r2SCAN predicts that GaN2Sc(010) surface (C2/m, no. 12) (6.2 Å slab) (remark: doubtful: the cells may differ in a second way, such as a distortion that only some of them made, so their differences needn't come from the stated change) has an electron affinity χ of 3.13 eV.
PBEsol predicts that PtSc6Se2 (P-62m, no. 189) has an electronic density of states near the Fermi level (within about 0.4 eV) of 1.069 states/eV per atom.
HSE06 predicts that a P_In center in 3R-CuInO2 (1-in-7 replacement) has a theoretical maximum gap around the Fermi energy of 2.044 eV and a theoretical energy gap between occupied and unoccupied states of 2.044 eV.
r2SCAN gives Ag2Si4Y3 (C2/m, no. 12) a unit-cell edge length a of 10.73 Å, a b lattice parameter of 4.240 Å, a c-axis lattice parameter of 8.211 Å, a theoretical density of 5.439 g cm⁻³, a mean NN distance of 2.606 Å and a conventional-cell β of 103.5 deg.